Calculated properties

- tetragonal UCu2Sn2 (P4/nmm): HSE06 density of states within about 0.2 eV of the Fermi level 0.292 states/eV per atom, spin polarisation near the Fermi level 18.09 %, largest spin moment on one atom 2.755 μB
- cubic TiCo (Pm-3m): vdW-DF density of states within about 0.2 eV of the Fermi level 1.117 states/eV per atom, mean Fermi velocity 3.062 10⁵ m/s, spin polarisation near the Fermi level 21.73 %, largest spin moment on one atom 0.838 μB